Calculated properties

copper hydroxyfluoride [No. 4] by r²SCAN+rVV10 -> density 4.62 g cm⁻³, E_compound − E_competing phases 18 meV atom⁻¹
Ge3MgMn2Ni3 [No. 62] by r2SCAN -> density 6.94 g cm⁻³, E_compound − E_competing phases 14 meV atom⁻¹, cohesion energy 4.07 eV/atom, electronic density of states at the Fermi level N(E_F) 0.47 per eV per atom
Au4BaGa4 [No. 97] by r2SCAN -> density 9.79 g cm⁻³, E_compound − E_competing phases 97 meV atom⁻¹, cohesion energy 3.37 eV/atom, electronic density of states at the Fermi level N(E_F) 0.26 per eV per atom
silver trifluoride [No. 15], without spin polarization by r2SCAN -> density 4.72 g cm⁻³, cohesion energy 2.52 eV/atom